At the r2SCAN+rVV10 level, the reaction O-MoOCl3* + H2O → O-MoCl3(OH)2* (addition across a double bond; following O-H* + MoOCl4 → O-MoOCl3* + HCl; the grafted Mo is bonded to one O of the surface) on hydroxylated α-cristobalite SiO2(101) with 4.9 single silanols per nm² (cell cross-section 1.63 nm² parallel to the surface) (remark: not checked against measurements) shows a ΔE_ads before reaction (negative if bound) of -0.96 eV, a ΔE_rxn from the separated reactants to the product of 0.16 eV and a reaction energy relative to the separated reactants, product at the best site found of 0.04 eV. At the HSE06-D3(BJ)//r2SCAN+rVV10 with a ωB97M-V cluster correction level, the etch step (*Si)2(*SiF)Si• + HCl(g) → (*Si)2(*SiF)SiCl + H(g) (the dangling bond taking Cl from HCl) on Si(100)-2×1 with the dangling bond of every dimer atom saturated by one F (computational cell spanning 1.18 nm² in the surface plane) (remark: not checked against measurements) shows an energy of adsorption before reaction (negative = favourable) of -0.29 eV, an overall reaction energy (isolated reactants to isolated products) of 0.34 eV, an E(adsorbed products) − E(separated reactants) of 0.36 eV and an E_des of the gaseous product of -0.02 eV. At the HSE06-D3(BJ)//r2SCAN+rVV10 level, the etch step F2(g) → F (on a further Ge and a further Ge) + F (on the site's neighbour Ge), with the surface's Ge-Ge parted (the first reaction of F2 near the Ge-Ge dimer bond of (*Ge)2(*GeF)GeF) on Ge(100)-2×1 with the dangling bond of every dimer atom saturated by one F (computational cell spanning 1.28 nm² in the surface plane) (remark: not checked against measurements) shows an energy of adsorption before reaction (negative = favourable) of -0.05 eV and a reaction energy ΔE_r (product relative to isolated reactants) of -5.28 eV. At the ωB97M-V//r2SCAN+rVV10 level, the etch step (*Ge)(*GeH)(*Si)SiF + HF(g) → (*Ge)(*Si)SiF2 + *GeH2 (HF breaking the Si-Ge dimer bond) on (100)-(2×1) Si0.5Ge0.5 with one H on each dimer atom (initial first coordination shell of one Si: F, Si, Ge and Ge at 1.61, 2.36, 2.39 and 2.45 Å respectively, in-plane cell area 1.22 nm²) (remark: not checked against measurements; one random arrangement of the alloy) shows an adsorption energy of the reactant in the initial state, negative when bound of -0.38 eV and a ΔE from the separated reactants to the product of -1.57 eV.